Calculated properties

| Crystal | Symmetry | System | Method | Remark | Result |
|---|---|---|---|---|---|
| PtAl | No. 198 | unsupported 2.93-nm-thick nanosheet with (100) faces, made, 24 atomic layers, both faces Al/Pt-terminated and cut 0.92 Å above the next Al/Pt layer, 300 K, current along the more conductive in-plane <100> axis, by projection on atomic spheres | DFT-r2SCAN | - | G_layer/G_total (ballistic, layer 1 from the top, Al/Pt) 6.7 %; G_layer/G_total (ballistic, layer 2 from the top, Al/Pt) 6.8 %; G_layer/G_total (ballistic, layer 3 from the top, Al/Pt) 3.6 %; G_layer/G_total (ballistic, layer 4 from the top, Al/Pt) 4.3 %; G_layer/G_total (ballistic, layer 5 from the top, Al/Pt) 3.1 %; G_layer/G_total (ballistic, layer 6 from the top, Al/Pt) 3.2 % |
| HfZrO₄ (HZO) | No. 7 | vacancy–vacancy defect pair (v_{O}–v_{O}), polar orthorhombic phase, Hf and Zr in alternate (001) planes, charge +1, spin 1/2, on the O site with 1 Hf and 2 Zr at a mean 2.11 Å and the O site with 2 Hf and 2 Zr at a mean 2.19 Å, about C1 symmetry, nucleus: Zr with 5 O at 2.03 to 2.29 Å, 3.93 Å from the atom with the most spin | DFT-HSE06 | - | e²qQ/h (⁹¹Zr) -35.2 MHz; η_Q 0.08; Voronoi spin population of the atom 0.155 electrons; s-projected spin magnetization within the atom's PAW sphere 0.009 electrons; net p-electron spin within the atom's projector augmented-wave sphere 0.005 electrons; atomic d spin population ρ_d (PAW sphere) 0.043 electrons |
| α-cristobalite SiO₂(101) slab bearing 4.9 single silanols (≡Si-OH) per square nanometer of surface | - | band of the wag of CH2 bonded to C and N (mixed with the umbrella of CH3 bonded to C; 3 modes per cell) at the reacting site after the step O-H* + Hf(NEtMe)4 → O-Hf(NEtMe)3* + HNEtMe, 1.6 nm² cell | r²SCAN+rVV10 | the product may have lower forms | participation of the named motion in the band 51 % |
| wurtzite GaN with Gd on 33.3% of the cation sites | - | (0001) film at +3% biaxial strain, one quasi-random Ga32Gd16N48 cell, single domain | DFT-PBEsol | not checked against measurements | C11 197 GPa; C12 99 GPa; C13 98 GPa; C33 192 GPa; C44 67 GPa |
| In-doped SiGe (F-43m, 7.3×10²⁰ cm⁻³, 3.12% of Si sites substituted) | - | ordered alloy, periodic array of neutral dopants, at the undoped r2SCAN lattice, no spin-orbit coupling | LAK on r²SCAN geometries | not checked against measurements | band velocity at the Fermi surface normalized to the undoped band's (corrected for the dopant array's band folding) 0.96; retained spectral weight (unfolded band, Fermi surface) 74 %; In-derived fraction of the band at the Fermi level E_F 8.4 %; host band weight on the substitution site before doping (at the Fermi surface) 1.3 % |
| Mg-doped InAs (F-43m, 5.6×10²⁰ cm⁻³, 3.12% of In sites substituted) | - | periodic array of neutral dopants, at the undoped r2SCAN+rVV10 lattice, site symmetry -43m | DFT-r2SCAN | not checked against measurements | average Mg nearest-neighbor distance 2.585 Å; distance of Mg from the ideal lattice position 0.00 Å; mean NN distance d_NN of the replaced atom (undoped host) 2.634 Å |
| amorphous Ga-Zn mixed oxide with a molar Ga-to-Zn ratio of 1:1 | - | O atom (bonded to 2 Ga and 1 Zn; 2.89 Å from the defect) at an O vacancy (charge 0; the missing O was bonded to 2 Ga and 1 Zn; nearest metals Zn at 1.6 Å, Ga at 1.6 Å, Ga at 2.7 Å, Zn at 3.7 Å and Ga at 3.7 Å) | LAK on r²SCAN geometries | such values missed their lab check; a learned potential made the glass | ¹⁷O quadrupolar coupling constant C_Q 5.32 MHz |
| isolated He⁰–Y⁰ atom pair | - | lowest electronic state found | scalar-relativistic r²SCAN | - | energy of the next electron configuration found above the lowest at 0.07 Å separation 0.64 eV; energy of the next electron configuration found above the lowest at 0.1 Å separation 0.62 eV; energy of the next electron configuration found above the lowest at 0.125 Å separation 0.06 eV; energy of the next electron configuration found above the lowest at 0.15 Å separation 0.11 eV; energy of the next electron configuration found above the lowest at 0.2 Å separation 0.10 eV; energy of the next electron configuration found above the lowest at 0.25 Å separation 0.25 eV |
| amorphous InGaZnO4 | - | O atom (neighbours Ga at 1.93 Å (which has 5 O), Zn at 1.95 Å (4 O), In at 2.13 Å (6 O), Zn at 2.27 Å (5 O); 2.52 Å from the defect) at interstitial H (charge 0; as H on metal; nearest metals Zn at 1.8 Å, Ga at 2.5 Å, Ga at 2.6 Å, Ga at 2.8 Å and Zn at 2.9 Å) | DFT-r2SCAN | a learned potential made the glass; the structure isn't a minimum in HSE06; this form is never the stable one in HSE06 | s-projected atomic spin population (PAW sphere) 0.004 electrons; α minus β p-electron population in the atom's PAW sphere 0.071 electrons |
| OH-terminated amorphous HfO₂ (6.7 OH nm⁻²) | - | reaction Hf(NMe2)4 → HfC8H24N4(H)* (in which the surface's O-H bond parts, with what it took from the surface in brackets; Hf(NMe2)4 = tetrakis(dimethylamido)hafnium) at a full inhibitor layer of butylamine (bound by BuNH2 + OH* → C4H10N* + H2O; 4.2 per nm²), 1.19 nm² cell | r²SCAN+rVV10 | an unconfirmed saddle; one patch of a glass that a learned potential made | reacting N–H bond distance at the saddle point 1.21 Å; reacting O–H bond distance at the saddle point 1.31 Å |
| periclase (magnesium oxide) | - | missing O atom (v_{O}), in its lowest form at each charge | DD-r²SCAN | not checked against measurements | relaxation volume in charge state +2 with the Fermi level at the valence band maximum 5.9 Å^3; relaxation volume at charge +2, Fermi level at the bottom of the conduction band 26.6 Å^3; sensitivity of the defect formation energy to biaxial tensile strain in the (001) plane, charge state +2, electron chemical potential at the VBM -93 meV/%; strain sensitivity of the charged-state formation energy at the VBM, q = +2, uniaxial tensile stress along [110], signed per unit tensile strain -44 meV/% |
| wurtzite AlN carrying Ca on the cation sublattice at 2.08% site occupancy and O on the anion sublattice at 2.08% site occupancy | - | stress-free, one quasi-random Al47CaN47O cell | DFT-r2SCAN | not checked against measurements | a 3.120 Å; c-axis lattice constant 4.988 Å |